We ran r2SCAN+rVV10 on Ba2HfAs3 in Cmcm and found that its ħω_p (intraband, unscreened) is 2.76 eV, its lowest bare plasma energy over all polarisations is 0.41 eV, its lowest plasmon energy is 10.63 eV, its α_s (opaque sample) is 64 %, its visible light transmittance of a 10 nm film is 48 % and its width of the hyperbolic region is 0.72 eV.

We ran DFT (r2SCAN) on Sr3PbF8 in I4/mmm and found that its mean Bader charge on strontium atoms is 1.72 e, its mean Bader charge on lead atoms is 1.61 e and its mean Bader charge on fluorine atoms is -0.85 e.